Computed values

At the rev-vdW-DF2 level, the elementary step SiOH* + * → OH* + Si* on Ru(10-11) (remark: this method missed its lab check) shows an activation barrier from the adsorbed reactant of 1.23 eV. According to a collision-limit estimate on ωB97M(2)//PBE0-D3(BJ), the gas-phase reaction Co(CO)2(NO)(PH3) → Co(CO)2(NO) + PH3 (remark: not checked against measurements; the functionals disagree widely; far from the other functionals) has a log10 of an upper bound on the high-pressure rate constant in s⁻¹ (200 °C) of -7.5, a log10 of an upper bound on the high-pressure rate constant in s⁻¹ (300 °C) of -3.0 and a log10 of an upper bound on the high-pressure rate constant in s⁻¹ (400 °C) of 0.1. At the ωB97X-D3(BJ) level, the gas-phase reaction HCl + cyclo[OSiH2OSiH2] → HOSiH2OSiH2Cl (second reactant: a molecular model of a siloxane ring of two Si; surface modeled: silica) shows an activation entropy at 298 K and 1 bar (from separated reactants, singlet path) of -130.4 J/(mol K) and a zero-point contribution to the activation enthalpy (from separated reactants, singlet path) of 1.8 kJ/mol. At the HSE06 on r2SCAN geometries level, an In atom (bonded to 4 O and 1 H; to 5 O without the defect; 2.07 Å from the defect) at an O vacancy holding two H (charge 0; as two H on metals; the missing O was bonded to 2 In, 1 Ga and 1 Zn; nearest metals Zn at 2.0 Å, Ga at 2.4 Å, In at 2.5 Å, In at 2.5 Å and Ga at 3.3 Å) in a-InGaZnO4 at a low density of 4.75 g/cm³ (remark: such values missed their lab check, which had only other elements; a learned potential made the glass) shows a quadrupole coupling C_Q of ¹¹⁵In of 335 MHz. According to r2SCAN+rVV10, the C_Se substitution with a neighbouring V_Se on the far side of free-standing 1L 2H-WSe2 (remark: a lower bound, as the guest's own compounds aren't counted; not checked against measurements) has a formation energy when neutral (W-rich, with C from graphite) of 3.12 eV and a formation energy when neutral (Se-rich, with C from graphite) of 4.74 eV. According to TASK, an H interstitial near the Al2O3/Al0.25Ga0.75N(0001) interface (1.2 Å into the amorphous Al2O3 from interface 1, the Ga face, (0001), of Al0.25Ga0.75N against Al2O3, bonded to 1 O at charge +1, bonded to 1 Al at charge -1) (remark: one site in one model; one charge is only metastable; the H stays a proton, with its electrons on the stack's own atoms; the same calculation in HSE06 missed its lab check) has a transition level above valence band of Al0.25Ga0.75N (+1/0) of 3.70 eV. According to PBEsol on HSE06 geometries, a N-for-O substitution (NO) in alpha-quartz SiO2 (charge +1, spin 1, about C1 symmetry, nucleus: O with 2 Si at 1.59 to 1.64 Å, 2.6 Å from the atom with the most spin) (remark: HSE06, which gave the structure, may spread the hole too far) has an isotropic ¹⁷O hyperfine coupling a of -4.30 MHz, an axial ¹⁷O hyperfine coupling b (A∥ = a + 2b) of -7.26 MHz, a quadrupole coupling eQVzz/h of ¹⁷O of -4.48 MHz and a net spin on the atom (in its Voronoi cell) of 0.093 electrons. According to scalar-relativistic MP2, an isolated neutral Cl–Ag atom pair (lowest electronic state found, classical scattering by the repulsive part of the potential, by centre-of-mass energy) (remark: not checked against measurements) has a momentum-transfer cross section (at 100 eV) of 3.81 Å², a momentum-transfer cross section (at 300 eV) of 2.38 Å², a momentum-transfer cross section (at 1000 eV) of 1.29 Å² and a momentum-transfer cross section (at 3000 eV) of 0.627 Å². According to ωB97X-D3(BJ), gaseous GaCl3(NCMe)⁻ (doublet, in loosely held pieces, anion of: (acetonitrile)trichlorogallium) has a Hirshfeld charge on the Ga atom of 0.17 e, a Hirshfeld charge on each Cl atom of -0.35 e, a Hirshfeld spin population on the Ga atom of 0.69 and a Hirshfeld spin population on each Cl atom of 0.10. At the HISS level, a-In2O3 containing one V_O (180-atom sample no. 1, Fermi level at the conduction band minimum, against ½O2) (remark: a learned potential made the glass; not checked against measurements) shows a formation energy at the most stable site (charge +2) of 1.99 eV and a formation energy at the most stable site (charge 0) of 2.93 eV. According to r2SCAN+rVV10//rev-vdW-DF2, the elementary step AlH2* + * → AlH* + H* on Pt(111) (remark: the same calculation in rev-vdW-DF2 missed its lab check; a bond is so stretched that an adsorbate may be little more than its pieces) has an activation barrier from the adsorbed reactant of 0.06 eV. According to HSE06 on r2SCAN geometries, bulk SiGe (F-43m) in which 3.12% of the germanium sites are occupied by antimony (impurity density 7.3×10²⁰ cm⁻³) (ordered alloy, periodic array of neutral dopants, at the undoped r2SCAN lattice, no spin-orbit coupling) (remark: not checked against measurements) has a number of free electrons per dopant of 1 and a theoretical band gap of the undoped host of 1.091 eV. At the hybrid DFT (HSE06) level, a Be-for-C substitution (BeC) in zinc-blende SiC shows a transition level above valence band (0/-1) of 1.70 eV and a transition level below conduction band (0/-1) of 0.53 eV. Experimentally, SiC (6H, P63mc) has a defect level above the valence band of 0.4 eV (for Be, acceptor, first level, thermal ionisation). Experimentally, SiC (phase not stated) has a defect level above the valence band of 0.42 eV (8e+16 carriers per cm³, for Be, 100 to 400 K, acceptor, electrical measurements). According to r2SCAN+rVV10, the reaction SiH2CH3* → SiH* + CH4(g) (elimination from an adsorbed fragment; the group's CH3 leaves with one of its own H atoms) at two bonded surface atoms (Si-SiH2CH3 and Si-H) on otherwise H-covered Si(110) (1.25 nm² cell) has a zero-point correction to the activation barrier (from the start of the path) of -0.07 eV and a zero-point correction to the reaction energy (to the separated products) of -0.03 eV. At the rev-vdW-DF2//PBE0-D3(BJ) level, the gas-phase reaction CH3CH(CH3)NHCCH → CH3CHCH2 + CHCNH2 (remark: the same calculation in ωB97M-V missed its lab check on main-group barriers) shows an activation enthalpy at 298 K (one step) of 232.7 kJ/mol. At the DFT (r2SCAN) level, a Zn atom (bonded to 4 O; 3.12 Å from the defect) at interstitial H (charge -1; as H on metal; nearest metals In at 1.8 Å, Zn at 1.8 Å, In at 3.0 Å, Zn at 3.1 Å and Zn at 3.2 Å) in amorphous oxide with a metal composition of In:Ga:Zn = 2:1:2 (remark: not checked against measurements; a learned potential made the glass; usually not the lowest form at this charge; without the cell's charged background, about 0.2 eV higher per unit of positive charge; with the core hole its sign may differ) shows an initial-state Zn 1s binding-energy shift (relative to its element's mean in the defect-free film) of -0.33 eV and an initial-state Zn 1s binding-energy shift (relative to the same atom without the defect) of -0.06 eV. At the RPBE level, NiAl (CsCl prototype), Σ3 (111)[1-10] symmetric tilt grain boundary, Zr on Al site (one solute atom per 0.57 nm²) (remark: not checked against measurements) shows a segregation energy from a substitutional site in bulk NiAl (negative if bound) (most stable site) of -0.89 eV. According to harmonic transition-state theory on rev-vdW-DF2, the surface reaction CH3C(O)CHCHCHCH* + O* ⟶ CH3C(O)CHCHCHC* + OH* on the Rh(211) slab (remark: this method missed its lab check on barriers) has a log10 of the forward rate constant in s⁻¹ (200 °C, per site at unit coverages) of 7.6, a log10 of the forward rate constant in s⁻¹ (300 °C, per site at unit coverages) of 8.5, a log10 of the forward rate constant in s⁻¹ (400 °C, per site at unit coverages) of 9.2 and a log10 of the backward rate constant in s⁻¹ (300 °C, per site at unit coverages) of 1.9. According to r2SCAN-D4//ωB97X-D3(BJ), the gas-phase dissociation ZrCl2(OtBu) → ZrCl2 + OtBu (remark: not checked against measurements) has a bond dissociation energy at 0 K of 5.25 eV. At the PBE0-D3(BJ)//ωB97X-D3(BJ) level, the dissociation of ReO2Cl3 into ReO2Cl2 and Cl in the gas phase (remark: not checked against measurements) shows a bond dissociation energy at 0 K of 1.97 eV. At the a collision-limit estimate on ωB97M-V//PBE0-D3(BJ) level, the gas-phase reaction SnCl3(hfac) → SnCl3 + hfac (hfac: hexafluoroacetylacetonato) (remark: not checked against measurements) shows a log10 of an upper bound on the high-pressure rate constant in s⁻¹ (200 °C) of -11.7, a log10 of an upper bound on the high-pressure rate constant in s⁻¹ (300 °C) of -6.0 and a log10 of an upper bound on the high-pressure rate constant in s⁻¹ (400 °C) of -2.0. At the PW6B95-D3(BJ)//ωB97X-D3(BJ) level, the reactant-side complex on the gas-phase pathway from WCl5 + SiH3NHSiH3 to W(N(SiH3)2)Cl4 + HCl (doublet; second reactant: a molecular model of an imide bridge; surface modeled: silicon nitride) (remark: not checked against measurements; strong spin-orbit coupling is left out) shows an enthalpy at 298 K relative to the separated reactants of -78.8 kJ/mol. At the DFT (r2SCAN) level, V migration by the interstitial mechanism in zinc-blende SiGe (F-43m) (an ordered alloy, path: the lowest for long-range travel, charge +2) (remark: not checked against measurements) shows a migration barrier of 1.45 eV, a migration volume (positive if pressure raises the barrier) of 8.7 Å³, a slope of the migration barrier with tensile biaxial strain in the (001) plane (minimum over orientations) of -65 meV/%, a slope of the migration barrier with tensile biaxial strain in the (001) plane (maximum over orientations) of -49 meV/%, a slope of the migration barrier with tensile strain under uniaxial stress along [110] (minimum over orientations) of -41 meV/% and a slope of the migration barrier with tensile strain under uniaxial stress along [110] (maximum over orientations) of -6 meV/%. According to RPBE//rev-vdW-DF2, adsorbed SiHCl3 on Mo(111) (remark: the same calculation in rev-vdW-DF2 missed its lab check; some starts fell apart, so it may be short-lived) has an adsorption energy (negative if bound) of 0.19 eV and a formation energy (against HCl(g), SiH4(g) and H2(g)) of -1.95 eV.